DFT results

GGA-PBEsol predicts that a film, in (111) orientation, of Ni$_6$Y$_2$B (≈9-Å-thick layer with the outermost Y substituted by Er, indices in the ordered crystal's lattice basis) has an electronic DOS in a window of about ±0.2 eV centered on the Fermi energy of 1.109 states/eV per atom, a spin polarization ratio near the Fermi energy of -67.47 % and a maximum spin magnetic moment on a single atom of 2.582 Bohr magnetons.